Calculated properties

compound & symmetry & functional & result & experimental value \\
\hline
Rb$_2$CuTi$_2$F$_{12}$ & C2/m & r2SCAN+U & ΔE$_f$ -3.22 eV/atom & - \\
LiEuSb & Pnma & r²SCAN & modulus of rigidity 30.5 GPa; modulus of elasticity 72 GPa & - \\
LiBF$_4$ & Cmcm & PBE & crystal density 2.33 g cm⁻³; energy above the convex hull of competing phases 21 meV per atom; atomisation energy per atom 5.04 eV/atom & LiBF4 (orthorhombic): density 1.967 g/cm³ \\
cubic CsGeBr$_3$ & Pm-3m & r2SCAN+rVV10 & ΔE$_f$ -1.23 eV/atom & - \\
NH$_2$S$_3$Cl$_4$ & P1 & r2SCAN+D4 & atomic volume 22.2 Å3/atom & - \\
Sr2CrRuO5 & I4mm & r²SCAN & crystal density 5.74 g cm⁻³; energy above the convex hull of competing phases 214 meV per atom; atomisation energy per atom 5.30 eV/atom; N(E$_F$) 0.07 per eV per atom & - \\
KBePO4 & Pna21 & r²SCAN & r2SCAN high-frequency relative permittivity 2.40 & - \\
Sr2TlN & P6_3/mmc & derived from the RPA on formation and cohesion (on PBEsol's orbitals) & RPA formation energy per N atom -1.95 eV & - \\